| crystal | symmetry | functional | remark | formation enthalpy [eV atom⁻¹] | experiment |
|---|---|---|---|---|---|
| orthorhombic Ba<sub>3</sub>SrSn<sub>4</sub>O<sub>12</sub> | Pmm2, no. 25 | DFT (PBE) | doubtful: it includes the strain energy of another functional's geometry | -2.2 | - |
| monoclinic CSi<sub>11</sub> | C2, no. 5 | r²SCAN+rVV10 | - | 0.1 | - |
| tetragonal Pb<sub>2</sub>ZrNbO<sub>6</sub> | P4/mmm, no. 123 | DFT (PBEsol) | - | -2.3 | - |
| monoclinic TiMo | C2/m, no. 12 | DFT (PBEsol) | - | 0.1 | - |
| tetragonal SiO<sub>2</sub> (silicon dioxide) | I4<sub>1</sub>/amd, no. 141 | r²SCAN+D4 | - | -2.9 | SiO2 (phase not stated): formation enthalpy -217.7 kcal/mol (298 K, crystalline) |
| BaLa2Cu2O6 | I4/mmm | SevenNet-0 (machine-learned potential) | - | -2.3 | - |
| monoclinic Co<sub>3</sub>Pd<sub>2</sub>Si<sub>10</sub> | C2/m, no. 12 | DFT (PBEsol) | - | -0.5 | - |
| cubic MgZnGa<sub>4</sub>O<sub>8</sub> | F-43m, no. 216 | DFT (PBE) | - | -2.0 | - |
| cubic Ni<sub>21</sub>Ga<sub>2</sub>B<sub>6</sub> | Fm-3m, no. 225 | DFT (PBE) | - | -0.3 | - |
| trigonal HfWN<sub>2</sub> | P3m1, no. 156 | DFT (PBEsol) | doubtful | -0.8 | - |
| trigonal NiAuSn<sub>2</sub> | P-3m1, no. 164 | DFT (PBEsol) | - | -0.2 | - |
| TaNbN | P31m | BLYP | doubtful: it includes the strain energy of another functional's geometry | -0.8 | - |
| hexagonal RbInSiO<sub>4</sub> | P6<sub>3</sub>, no. 173 | DFT (PBE) | - | -2.2 | - |
| trigonal Na<sub>2</sub>ZnGeO<sub>4</sub> | P-3m1, no. 164 | DFT (PBEsol) | - | -1.0 | - |
| trigonal Ga<sub>2</sub>AlSbN<sub>2</sub>As<sub>2</sub> | P3m1, no. 156 | DFT (PBE) | - | 0.0 | - |
| rhombohedral Co<sub>3</sub>PtGeSi<sub>3</sub> | R3, no. 146 | DFT (PBE) | - | -0.4 | - |
| tetragonal NbNi<sub>4</sub> | I4/m, no. 87 | DFT (PBEsol) | - | -0.2 | - |
| AlB7N8 | Imm2 | optB88-vdW | doubtful: it includes the strain energy of another functional's geometry | -1.2 | - |
| In3PAs2 | I-4m2 | DFT-LDA | - | -0.2 | - |
| InBP2 | R3m | PET-MAD-S 1.6 (machine-learned potential) | - | 0.0 | - |
| orthorhombic InGa<sub>2</sub>As<sub>2</sub>Sb | Imm2, no. 44 | DFT (PBEsol) | - | -0.2 | - |
| trigonal Ge<sub>2</sub>SbGaS<sub>5</sub> | P3m1, no. 156 | r2SCAN meta-GGA | doubtful: it includes the strain energy of another functional's geometry | -0.3 | - |
| NiCo2Si6 | P-3m1 | DFT (PBEsol) | - | -0.6 | - |
| Cu2NCl | P3m1 | PET-OMat-S (machine-learned potential) | - | 0.2 | - |
| monoclinic In<sub>4</sub>Al<sub>2</sub>N<sub>5</sub>P | Cm, no. 8 | PET-OMAD-S (machine-learned potential) | - | -0.3 | - |
| monoclinic InGaSTe | Pm, no. 6 | DFT (PBE) | - | -0.4 | - |
| hexagonal Pd<sub>2</sub>CoNi | P-6m2, no. 187 | DFT (PBEsol) | - | 0.1 | - |
| trigonal Ir<sub>4</sub>CoAl<sub>3</sub> | P3m1, no. 156 | r2SCAN meta-GGA | doubtful: it includes the strain energy of another functional's geometry | -0.4 | - |
| Pb2CdWO6 | Imm2 | r2SCAN meta-GGA | - | -1.7 | - |
| monoclinic Mg<sub>4</sub>GeSiO<sub>8</sub> | C2/m, no. 12 | r2SCAN meta-GGA | doubtful: it includes the strain energy of another functional's geometry | -2.8 | - |
| monoclinic Mg<sub>2</sub>Cd<sub>2</sub>P<sub>2</sub>BrCl | C2, no. 5 | DFT (PBE) | - | -0.7 | - |
| rutile stannic oxide | P4<sub>2</sub>/mnm, no. 136 | DFT (PBE) | - | -1.5 | formation enthalpy -138.8 kcal/mol (rutile) |